First-principles data

ZrTa2NbSi2 (space group Cm) | DFT (LDA) (remark: doubtful: it includes the strain energy of another functional's geometry) | formation energy: -0.62 eV per atom
Au2GaY3 (space group P4/mmm) | PET-OMat-S (machine-learned potential) | formation energy: -0.79 eV per atom
Al10MoNb (space group P312) | LDA+SOC | formation energy: -0.24 eV per atom
C2InSnTi4 (space group P-6m2) | DFT (PBEsol) | formation energy: -0.80 eV per atom
CaPtSn (space group P4/nmm) | r2SCAN+rVV10 | formation energy: -0.81 eV per atom
AuSbSr2 (space group Amm2) | r2SCAN+D3(BJ) (remark: doubtful: it includes the strain energy of another functional's geometry) | formation energy: -1.03 eV per atom
GeSc4Si3 (space group Cm) | PET-OMAD-S (machine-learned potential) | formation energy: -0.91 eV per atom
AgAl2Ru2Ti (space group Cmmm) | PET-OMat-S (machine-learned potential) | formation energy: -0.47 eV per atom
SSeTe2Ti2 (space group P3m1) | r2SCAN+rVV10 | formation energy: -1.15 eV per atom
Al3BP4 (space group R3m) | DFT (PBEsol) | formation energy: -0.34 eV per atom
HfSe2Te2Zr (space group Pm) | r2SCAN+D3(BJ) | formation energy: -1.29 eV per atom
AgCuBr6 (space group R-3) | SevenNet-l3i5 (machine-learned potential) (remark: doubtful: it relaxed to a cell whose proportions differ from the given one's by over 8%) | formation energy: -0.16 eV per atom